formula  system  theory  remark  initial-state contribution to the Mo 3d core-level shift relative to the same atom without the defect [eV]
1L MoS2 covered by amorphous Al2O3  Mo atom (bonded to 5 S at 2.36 to 2.38 Å; 2.3 Å from the defect's centre; 3.0 Å into the monolayer MoS2 from the other interface) at an S vacancy (charge -1; spin moment 1 μB; 1.6 Å into the monolayer MoS2 from the interface) in a stack  PBEsol ΔSCF on HSE06+D3(BJ) geometries  atoms' shifts narrowly missed their lab check; one small model of the interface  -0.56